Computed values

r2SCAN with HSE06 band edges predicts that ScNi2 in contact with O-terminated diamond(001) (remark: this method failed its lab check) has an n-type Schottky barrier height of 3.84 eV and a p-type Schottky barrier height of 1.46 eV.

r2SCAN+rVV10 with HSE06 band edges gives monolayer antimonene on Pd(100) (remark: this method failed a lab check: a barrier's change between two contacts, against spectra) an n-type Schottky barrier height of 1.015 eV and a p-type Schottky barrier height of 0.454 eV.

r2SCAN+rVV10 with HSE06 band edges gives a hexagonal La(0001)/tetragonal HgCdTe2(112) [zincblende (110)] Schottky contact (remark: this method failed a lab check: a barrier's change between two metals on one substrate) an n-type Schottky barrier height of -0.52 eV and a p-type Schottky barrier height of 0.95 eV.

DFT-r2SCAN gives interfacial arsenic impurity on silicon lattice sites, Ti5Si3(10-11) on Si(001) (1.69×10¹⁴ cm⁻²) (remark: another sort of site lies lower; an idealized interface; this method failed its lab check) a barrier height for electrons (ΦB,n) of 0.11 eV and a hole Schottky barrier height of 0.67 eV.

r2SCAN+rVV10 with HSE06 band edges predicts that a trigonal Sb2Te(0001)/tetragonal La2O2Te(102) Schottky contact (remark: this method failed a lab check: a barrier's change between two metals on one substrate) has an n-type Schottky barrier height of 2.33 eV and a p-type Schottky barrier height of 0.29 eV.

r2SCAN+rVV10 with HSE06 band edges predicts that a cubic FeCo(110)/cubic BAs(110) Schottky contact (remark: this method failed a lab check: a barrier's change between two metals on one substrate) has an n-type Schottky barrier height of 1.22 eV and a p-type Schottky barrier height of 0.53 eV.

r2SCAN+rVV10 with HSE06 band edges gives a cubic LaRu2(111)/hexagonal LiO(0001) Schottky contact (remark: this method failed a lab check: a barrier's change between two metals on one substrate) an n-type Schottky barrier height of 2.86 eV and a p-type Schottky barrier height of 1.50 eV.

DFT-HSE06 predicts that interfacial antimony impurity on germanium lattice sites, NiGe(101) on Ge(111) (1.79×10¹⁴ cm⁻²) (remark: an idealized interface; the same calculation in r2SCAN failed its lab check) has a barrier height for electrons (ΦB,n) of 0.54 eV and a hole Schottky barrier height of 0.21 eV.